According to DFT (r2SCAN), Li$_5$TcN$_4$ in Pmmn has a number of 4d electrons per technetium atom in filled states of 4.6, a technetium 4d band centre (filled states only, valence band top at zero) of -4.04 eV, a number of 2p electrons per nitrogen atom in filled states of 4.3 and a nitrogen 2p band centre (filled states only, valence band top at zero) of -1.82 eV.
According to r2SCAN+U, Ce3BiO4Cl4 in Pmm2 has a number of 5d electrons per cerium atom in filled states of 1.2, a cerium 5d band centre (filled states only, valence band top at zero) of -4.58 eV, a number of 4f electrons per cerium atom in filled states of 1.2, a cerium 4f band centre (filled states only, valence band top at zero) of -0.40 eV, a number of 6s electrons per bismuth atom in filled states of 1.8 and a bismuth 6s band centre (filled states only, valence band top at zero) of -10.08 eV.
At the DFT (r2SCAN) level, V$_2$Ni$_6$Ir in C2/m shows a number of 3d electrons per vanadium atom in filled states of 3.9, a vanadium 3d band centre (filled states only, Fermi level at zero) of -2.53 eV, a number of 3d electrons per nickel atom in filled states of 8.8, a nickel 3d band centre (filled states only, Fermi level at zero) of -2.08 eV, a number of 5d electrons per iridium atom in filled states of 8.0 and an iridium 5d band centre (filled states only, Fermi level at zero) of -3.90 eV.
According to DFT (r2SCAN), CsLiMoO$_4$ in P6$_3$ has a number of 5p electrons per cesium atom in filled states of 5.9, a cesium 5p band centre (filled states only, valence band top at zero) of -5.70 eV, a number of 4d electrons per molybdenum atom in filled states of 3.5, a molybdenum 4d band centre (filled states only, valence band top at zero) of -3.04 eV, a number of 2p electrons per oxygen atom in filled states of 4.9 and an oxygen 2p band centre (filled states only, valence band top at zero) of -1.36 eV.
At the DFT (r2SCAN) level, Ce$_4$PaS$_{10}$ in I4/m shows a number of 5d electrons per cerium atom in filled states of 2.0, a number of 4f electrons per cerium atom in filled states of 1.1, a cerium 4f band centre (filled states only, Fermi level at zero) of -1.32 eV, a number of 6d electrons per protactinium atom in filled states of 2.6, a number of 5f electrons per protactinium atom in filled states of 1.7 and a protactinium 5f band centre (filled states only, Fermi level at zero) of -2.10 eV.
According to r2SCAN+U, Co$_3$O$_5$F in Pmn2$_1$ has a number of 3d electrons per cobalt atom in filled states of 7.0, a cobalt 3d band centre (filled states only, Fermi level at zero) of -3.49 eV, a number of 2p electrons per oxygen atom in filled states of 4.8, an oxygen 2p band centre (filled states only, Fermi level at zero) of -3.88 eV, a number of 2p electrons per fluorine atom in filled states of 5.6 and a fluorine 2p band centre (filled states only, Fermi level at zero) of -5.90 eV.
At the DFT (r2SCAN) level, stetindite (CeSiO$_4$) shows a number of 5d electrons per cerium atom in filled states of 1.3, a cerium 5d band centre (filled states only, valence band top at zero) of -2.99 eV, a number of 4f electrons per cerium atom in filled states of 0.8, a cerium 4f band centre (filled states only, valence band top at zero) of -1.48 eV, a number of 3p electrons per silicon atom in filled states of 0.8 and a silicon 3p band centre (filled states only, valence band top at zero) of -3.73 eV.
According to r2SCAN+rVV10, K$_7$O$_2$ICl$_2$ in I4/mmm has a number of 3p electrons per chlorine atom in filled states of 5.8 and a chlorine 3p band centre (filled states only, valence band top at zero) of -4.41 eV.
At the DFT (r2SCAN) level, MgAg4Au5 in P4/mmm shows a number of 4d electrons per silver atom in filled states of 9.9, a silver 4d band centre (filled states only, Fermi level at zero) of -4.66 eV, a number of 5d electrons per gold atom in filled states of 9.8 and a gold 5d band centre (filled states only, Fermi level at zero) of -4.45 eV.
At the r2SCAN+U level, KCuF3 in P4/mbm shows a number of 3p electrons per potassium atom in filled states of 6.0, a potassium 3p band centre (filled states only, valence band top at zero) of -10.80 eV, a number of 3d electrons per copper atom in filled states of 9.1, a copper 3d band centre (filled states only, valence band top at zero) of -2.82 eV, a number of 2p electrons per fluorine atom in filled states of 5.8 and a fluorine 2p band centre (filled states only, valence band top at zero) of -2.81 eV.
At the r2SCAN+rVV10 level, Cs$_4$K$_3$BaCl$_8$ in R-3m shows a number of 3p electrons per chlorine atom in filled states of 5.8 and a chlorine 3p band centre (filled states only, Fermi level at zero) of -6.39 eV.
At the DFT (r2SCAN) level, Y12Co6Cu in Im-3 shows a number of 4d electrons per yttrium atom in filled states of 2.1, an yttrium 4d band centre (filled states only, Fermi level at zero) of -1.47 eV, a number of 3d electrons per cobalt atom in filled states of 8.0, a cobalt 3d band centre (filled states only, Fermi level at zero) of -1.78 eV, a number of 3d electrons per copper atom in filled states of 9.7 and a copper 3d band centre (filled states only, Fermi level at zero) of -2.56 eV.
According to r2SCAN+rVV10, Cs$_3$Nd$_2$SmS$_6$ in C2/m has a number of 5p electrons per cesium atom in filled states of 6.0, a cesium 5p band centre (filled states only, valence band top at zero) of -7.79 eV, a number of 5d electrons per neodymium atom in filled states of 1.8, a number of 5d electrons per samarium atom in filled states of 1.8, a number of 3p electrons per sulfur atom in filled states of 4.9 and a sulfur 3p band centre (filled states only, valence band top at zero) of -1.20 eV.
At the r2SCAN+rVV10 level, Sr$_4$BiNTe in I4mm shows a number of 6s electrons per bismuth atom in filled states of 1.8, a bismuth 6s band centre (filled states only, valence band top at zero) of -9.77 eV, a number of 6p electrons per bismuth atom in filled states of 4.9, a bismuth 6p band centre (filled states only, valence band top at zero) of -1.19 eV, a number of 2p electrons per nitrogen atom in filled states of 4.9 and a nitrogen 2p band centre (filled states only, valence band top at zero) of -1.04 eV.
According to DFT (r2SCAN), Zr$_4$Co$_3$Ga$_{16}$ in P4/mmm has a number of 4d electrons per zirconium atom in filled states of 3.2, a zirconium 4d band centre (filled states only, Fermi level at zero) of -3.06 eV, a number of 3d electrons per cobalt atom in filled states of 8.1, a cobalt 3d band centre (filled states only, Fermi level at zero) of -2.10 eV, a number of 4s electrons per gallium atom in filled states of 1.0 and a gallium 4s band centre (filled states only, Fermi level at zero) of -7.30 eV.
According to DFT (r2SCAN), LaCu2Zn in R3m has a number of 5d electrons per lanthanum atom in filled states of 2.5, a lanthanum 5d band centre (filled states only, Fermi level at zero) of -1.93 eV, a number of 4f electrons per lanthanum atom in filled states of 0.2, a lanthanum 4f band centre (filled states only, Fermi level at zero) of -1.71 eV, a number of 3d electrons per copper atom in filled states of 9.8 and a copper 3d band centre (filled states only, Fermi level at zero) of -3.17 eV.
According to r2SCAN+rVV10, Sr$_3$NAt$_3$ in C2/m has a number of 2p electrons per nitrogen atom in filled states of 4.9, a nitrogen 2p band centre (filled states only, valence band top at zero) of -0.17 eV, a number of 6p electrons per astatine atom in filled states of 5.7 and an astatine 6p band centre (filled states only, valence band top at zero) of -2.79 eV.
At the DFT (r2SCAN) level, SrGa$_2$Sb$_2$O$_7$ in R32 shows a number of 4s electrons per gallium atom in filled states of 0.5, a gallium 4s band centre (filled states only, valence band top at zero) of -5.78 eV, a number of 4p electrons per gallium atom in filled states of 0.8, a gallium 4p band centre (filled states only, valence band top at zero) of -3.51 eV, a number of 5s electrons per antimony atom in filled states of 1.4 and an antimony 5s band centre (filled states only, valence band top at zero) of -5.78 eV.
At the DFT (r2SCAN) level, Hf$_4$In$_2$BN in P-3m1 shows a number of 2p electrons per boron atom in filled states of 2.6, a boron 2p band centre (filled states only, Fermi level at zero) of -1.90 eV, a number of 2p electrons per nitrogen atom in filled states of 4.0 and a nitrogen 2p band centre (filled states only, Fermi level at zero) of -5.88 eV.
According to DFT (r2SCAN), CaCr6S8 in R-3 has a number of 3d electrons per chromium atom in filled states of 4.9, a chromium 3d band centre (filled states only, Fermi level at zero) of -2.76 eV, a number of 3p electrons per sulfur atom in filled states of 4.8 and a sulfur 3p band centre (filled states only, Fermi level at zero) of -4.10 eV.
According to DFT (r2SCAN), Sr$_3$RhAg in P2$_1$/c has a number of 4d electrons per rhodium atom in filled states of 9.0, a rhodium 4d band centre (filled states only, Fermi level at zero) of -1.51 eV, a number of 4d electrons per silver atom in filled states of 9.9 and a silver 4d band centre (filled states only, Fermi level at zero) of -5.05 eV.
At the DFT (r2SCAN) level, Sn$_2$GeAsP$_2$ in Fmm2 shows a number of 4s electrons per arsenic atom in filled states of 1.6, an arsenic 4s band centre (filled states only, Fermi level at zero) of -11.05 eV, a number of 4p electrons per arsenic atom in filled states of 3.5, an arsenic 4p band centre (filled states only, Fermi level at zero) of -3.52 eV, a number of 3p electrons per phosphorus atom in filled states of 3.6 and a phosphorus 3p band centre (filled states only, Fermi level at zero) of -3.68 eV.
According to DFT (r2SCAN), ScPdZn$_3$ in Pm-3m has a number of 3d electrons per scandium atom in filled states of 2.2, a scandium 3d band centre (filled states only, Fermi level at zero) of -1.68 eV, a number of 4d electrons per palladium atom in filled states of 9.5, a palladium 4d band centre (filled states only, Fermi level at zero) of -3.42 eV, a number of 3d electrons per zinc atom in filled states of 10 and a zinc 3d band centre (filled states only, Fermi level at zero) of -7.23 eV.
According to r2SCAN+rVV10, C9H3BrOS2 in P-1 has a number of 3p electrons per sulfur atom in filled states of 3.7, a sulfur 3p band centre (filled states only, valence band top at zero) of -3.71 eV, a number of 4p electrons per bromine atom in filled states of 5.0 and a bromine 4p band centre (filled states only, valence band top at zero) of -2.87 eV.
According to r2SCAN+rVV10, Cs2ZnTe2 in Ibam has a number of 5p electrons per tellurium atom in filled states of 5.2 and a tellurium 5p band centre (filled states only, valence band top at zero) of -1.11 eV.
At the r2SCAN+rVV10 level, C$_{24}$H$_{16}$N$_2$ in Cm shows a number of 2p electrons per carbon atom in filled states of 2.8, a carbon 2p band centre (filled states only, valence band top at zero) of -4.74 eV, a number of 1s electrons per hydrogen atom in filled states of 0.7, a hydrogen 1s band centre (filled states only, valence band top at zero) of -5.77 eV, a number of 2p electrons per nitrogen atom in filled states of 3.6 and a nitrogen 2p band centre (filled states only, valence band top at zero) of -3.28 eV.
According to r2SCAN+rVV10, Hg2AsF3 in P-1 has a number of 2p electrons per fluorine atom in filled states of 5.2 and a fluorine 2p band centre (filled states only, valence band top at zero) of -6.51 eV.
According to DFT (r2SCAN), TaAuAl$_2$ in P4/mmm has a number of 5d electrons per tantalum atom in filled states of 4.5, a tantalum 5d band centre (filled states only, Fermi level at zero) of -2.55 eV, a number of 5d electrons per gold atom in filled states of 9.5, a gold 5d band centre (filled states only, Fermi level at zero) of -5.93 eV, a number of 3p electrons per aluminum atom in filled states of 2.2 and an aluminum 3p band centre (filled states only, Fermi level at zero) of -4.38 eV.
According to DFT (r2SCAN), Y$_2$PtGa$_3$ in Cm has a number of 4d electrons per yttrium atom in filled states of 2.0, an yttrium 4d band centre (filled states only, Fermi level at zero) of -2.49 eV, a number of 5d electrons per platinum atom in filled states of 8.9, a platinum 5d band centre (filled states only, Fermi level at zero) of -3.53 eV, a number of 4s electrons per gallium atom in filled states of 1.1 and a gallium 4s band centre (filled states only, Fermi level at zero) of -6.83 eV.
According to DFT (r2SCAN), La4IrIn2 in C2/m has a number of 5d electrons per lanthanum atom in filled states of 2.1, a lanthanum 5d band centre (filled states only, Fermi level at zero) of -1.69 eV, a number of 4f electrons per lanthanum atom in filled states of 0.2, a lanthanum 4f band centre (filled states only, Fermi level at zero) of -1.57 eV, a number of 5d electrons per iridium atom in filled states of 7.9 and an iridium 5d band centre (filled states only, Fermi level at zero) of -2.79 eV.
At the DFT (r2SCAN) level, RbAmO2 in P63/mmc shows a number of 4p electrons per rubidium atom in filled states of 5.9, a rubidium 4p band centre (filled states only, Fermi level at zero) of -12.96 eV, a number of 6d electrons per americium atom in filled states of 1.2, an americium 6d band centre (filled states only, Fermi level at zero) of -4.48 eV, a number of 5f electrons per americium atom in filled states of 6.3 and an americium 5f band centre (filled states only, Fermi level at zero) of -1.28 eV.
According to DFT (r2SCAN), Hf2ZrTiN in P4/mmm has a number of 2p electrons per nitrogen atom in filled states of 4.1 and a nitrogen 2p band centre (filled states only, Fermi level at zero) of -4.84 eV.